Calculated properties

When Ti2NbTaCo4Si4 (Pmm2) is calculated with HISS (remark: doubtful: it includes the strain energy of another functional's geometry), the energy of mixing from Ti3TaCo4Si4 and Nb3TaCo4Si4 in the Pmm2 structure is 103.1 meV/atom.
We ran PBEsol on Ta_Ti in r-TiAl2 (1 in 8) and found that its density of states within about 0.4 eV of the Fermi level is 0.465 states/eV per atom.
We ran PBEsol on W2MoCrC4 (tungsten molybdenum chromium carbide) (P-62m) and found that its energy of formation is -0.1 eV/atom.
We ran HSE06 on an intermetallic HfNbMn2(110) slab (P4/mmm) (4.3 Å film) and found that its net moment is 1.1 μB/atom.
When the (100) surface of TiPd7 (I4/mmm) (9.7 Å film) is calculated with HSE06, the calculated band gap is 0.0 eV.
When Sr_La in intermetallic LaCoIn5 (P4/mmm) (1 in 4) is calculated with vdW-DF-cx (remark: doubtful: it includes the strain energy of another functional's geometry), the substitution energy is 0.5 eV.
We ran r2SCAN on an intermetallic V2Al3(001) slab (P4132) (10.0 Å film) and found that its density of states within about 0.2 eV of the Fermi level is 0.680 states/eV per atom.
When Y3Cu4SiGe3 (Imm2) is calculated with r2SCAN, the energy of formation is -0.7 eV/atom.
When Au_Cu (next to 4 Cr and 8 Pt) in intermetallic CrPt4Cu3 (C2/m) (1 in 12) is calculated with PBEsol, the substitution energy is 0.7 eV.
We ran HSE06 on CsCaInBr6 (cesium calcium indium bromide) (P312) and found that its volume is 42 Å³/atom.
We ran PBEsol on the (11-20) surface of TiSi2C3 (P3m1) (6.3 Å film) and found that its ionization energy is 4.6 eV.
We ran PBEsol on Pd8SnAs2 (P-1) and found that its elastic Debye temperature is 270.1 K.
When Ga_Si (next to 3 Hf and 6 Pt) in Hf3Pt4Si4 (hafnium platinum silicide) (C2/m) (1 in 12) is calculated with r2SCAN, the density of states within about 0.4 eV of the Fermi level is 0.308 states/eV per atom.
We ran r2SCAN on Tl_In in intermetallic Hf2Au2In (P42/mnm) (1 in 8) and found that its density of states within about 0.4 eV of the Fermi level is 0.508 states/eV per atom.
We ran HSE06 on Pb2HfTiO6 (P-1) and found that its calculated widest gap near the Fermi level is 3.682 eV and its calculated gap between filled and empty levels is 3.682 eV.
We ran rSCAN on Zr_In[0] in intermetallic ScZr9In2 (P4/mmm) (24-atom cell, from the pure elements) (remark: doubtful: it includes the strain energy of another functional's geometry) and found that its defect formation energy is 1.7 eV.